Calculated properties

a-InGaZnO4 (cooling rate 3 K/ps), O atom (bonded to 2 In and 1 Ga; 3.86 Å from the defect) at interstitial H (charge -1; as a hydroxyl; nearest metals Ga at 2.4 Å, Zn at 2.6 Å, Ga at 2.6 Å, In at 2.7 Å and In at 2.9 Å) by r²SCAN (remark: such values missed their lab check; a learned potential made the glass; metals trap two of the electrons, and in HSE06 such forms are almost never as stable as charge +1; includes a lasting rearrangement of the glass) -> quadrupole coupling C_Q of ¹⁷O 5.35 MHz, field-gradient asymmetry η 0.15